clean Si(100)-p(2×2) (buckled dimers) + 1.7 HF/nm², recoil ejection of H from the surface, H atom 0.07 Å below the topmost atom, with 1 H-Si bond to the surface, recoil along the outward surface normal, 1.18 nm² cell, 0 K | DFT-r2SCAN | hydrogen–silicon bond length to the surface before the kick: 1.49 Å | Bader charge on the kicked H atom before the kick: -0.60 e
Al3Sc (space group Pm-3m), Na migration by the vacancy mechanism, on Al's site, paired with a vacancy of Al | RPBE on r²SCAN geometries (remark: the same calculation in r2SCAN missed its lab check) | Q at fixed vacancy concentration: 0.93 eV